The (010) surface of Pb5S4Se (space group Immm) (5.9 Å film) was studied in revTPSS (remark: doubtful: it includes the strain energy of another functional's geometry), where its specific surface energy equals 0.14 J m⁻². A (100)-oriented surface of orthorhombic ZnGeN2 (space group Pna2_1) (film 8.2 angstroms in thickness) was studied in PBEsol+D3 (remark: doubtful: it includes the strain energy of another functional's geometry), where its specific surface energy equals 2.18 J m⁻². Within revPBE+D3(BJ), a (100)-oriented surface of Al3P2As (space group Imm2) (film 5.8 angstroms in thickness) (remark: doubtful: it includes the strain energy of another functional's geometry) is found to have a specific surface energy of 1.33 J m⁻². The (11-20) surface of MgZnSSe (space group P3m1) (8.1 Å film) was studied in PBE+U (remark: doubtful: it includes the strain energy of another functional's geometry), where its specific surface energy equals 0.40 J m⁻². Within LDA, a (10-11)-oriented surface of B6P (space group R-3m) (film 9.5 angstroms in thickness) is found to have a specific surface energy of 3.68 J m⁻². The (110) surface of ScInN2 (space group P4/mmm) (9.0 Å film) was studied in PBE (remark: doubtful: it includes the strain energy of another functional's geometry), where its specific surface energy equals 0.80 J m⁻². A (11-20)-oriented surface of Nb2CN (space group P3m1) (film 6.6 angstroms in thickness) was studied in vdW-DF-C09 (remark: doubtful: it includes the strain energy of another functional's geometry), where its specific surface energy equals 1.93 J m⁻². Within PET-OMat-S (machine-learned potential), a (100)-oriented surface of TiSiO4 (space group Cmmm) (film 9.4 angstroms in thickness) is found to have a specific surface energy of 0.74 J m⁻². Within PBEsol, a (010)-oriented surface of Ba2LaTaO6 (space group C2/m) (film 6.0 angstroms in thickness) is found to have a specific surface energy of 0.97 J m⁻². Within PBE, a (10-10)-oriented surface of layered hexagonal AlN (space group P6_3/mmc) (film 8.6 angstroms in thickness) is found to have a specific surface energy of 1.86 J m⁻². A (010)-oriented surface of ordered In0.25Al0.75N (space group Cm) (film 6.4 angstroms in thickness) was studied in PBEsol, where its specific surface energy equals 1.95 J m⁻². Within PBE, the (0001) surface of α-quartz SiO2 (space group P3221) (5.5 Å film) (remark: doubtful: it includes the strain energy of another functional's geometry) is found to have a specific surface energy of 2.23 J m⁻². In experiments on SiO2 (quartz, P3121), the mean surface energy is 0.78 J/m² (powder). A (100)-oriented surface of ordered Hf0.5Ti0.5O2 (space group P-42_1m) (film 4.7 angstroms in thickness) was studied in LDA, where its specific surface energy equals 1.27 J m⁻². A (110)-oriented surface of zincblende BP (film 9.6 angstroms in thickness) was studied in WC (remark: doubtful: it includes the strain energy of another functional's geometry), where its specific surface energy equals 2.19 J m⁻². The (010) surface of AgInS2 (space group Pna21) (16.3 Å film) was studied in PBEsol, where its specific surface energy equals 0.39 J m⁻². Within r2SCAN, a (001)-oriented surface of rocksalt YN (film 7.4 angstroms in thickness) is found to have a specific surface energy of 1.16 J m⁻².